Simulation summary

When an In atom (bonded to 5 O; 3.09 Å from the defect) at an O vacancy (charge +2; the missing O was bonded to 1 In, 1 Ga and 1 Zn; nearest metals Ga at 2.2 Å, In at 2.5 Å, Zn at 2.6 Å, In at 3.1 Å and Ga at 3.5 Å) in amorphous mixed oxide of indium, gallium and zinc in the atomic proportions 3:2:1 is calculated with LAK on r2SCAN geometries (remark: such values missed their lab check, which had only other elements; a learned potential made the glass), the ¹¹⁵In quadrupole coupling C_Q (eQV_zz/h) is -307 MHz.